monoclinic YCaP$_{7}$O$_{20}$ (C2/c); HSE06; computed band gap E$_{g}$: 7.41 eV
monoclinic U$_{2}$PaLiS$_{4}$ (P2/m); HSE06; computed band gap E$_{g}$: 0.00 eV
triclinic YTl$_{5}$Br$_{8}$ (P1); r²SCAN+rVV10; computed band gap E$_{g}$: 3.17 eV
monoclinic C$_{11}$H$_{15}$NO$_{4}$ (P2$_{1}$); HSE06; computed band gap E$_{g}$: 4.47 eV
orthorhombic IrCoMg$_{2}$As$_{2}$ (Ibam); HSE06; computed band gap E$_{g}$: 0.00 eV
tetragonal calcium hexafluoroarsenate (I$\bar{4}$2d); r2SCAN; computed band gap E$_{g}$: 6.63 eV
monoclinic BiBa$_{6}$Sb$_{2}$P (P2$_{1}$/c); HSE06; computed band gap E$_{g}$: 1.20 eV
TlZnSnCl5 (C2/c); r²SCAN+rVV10; computed band gap E$_{g}$: 3.11 eV
hexagonal calcium dihydride; HSE06; computed band gap E$_{g}$: 1.50 eV
chalcopyrite cadmium tin diphosphide; GW (G₀W₀@r²SCAN); computed band gap E$_{g}$: 1.17 eV [experimental value: band gap 1.17 eV (chalcopyrite)]
monoclinic V$_{2}$NiSe$_{4}$S$_{2}$ (C2/m); HSE06; computed band gap E$_{g}$: 0.00 eV
triclinic FeMgF$_{6}$ (P$\bar{1}$); HSE06; computed band gap E$_{g}$: 2.24 eV
tetragonal K$_{2}$Cs$_{2}$TeO$_{5}$ (P4$_{2}$/mnm); HSE06; computed band gap E$_{g}$: 3.95 eV
monoclinic Ca$_{6}$As$_{2}$N (P2$_{1}$/c); HSE06; computed band gap E$_{g}$: 0.00 eV
RbHg2F5 (Cmcm); HSE06; computed band gap E$_{g}$: 3.07 eV
Co3TiO8 (P63mc); HSE06; computed band gap E$_{g}$: 2.57 eV